Simulation summary

Zn at the coincidence interface of Cu(111) with O-terminated α-quartz SiO2(0001), most stable site, one solute atom per 0.66 nm², matched at 4:1 surface cells, rotated by 0°, SiO2 strained by 2.8% and 2.8%
functional: r²SCAN
remark: an idealized interface, with no sites tried inside the SiO2
Bader charge on the Zn solute atom: 1.02 e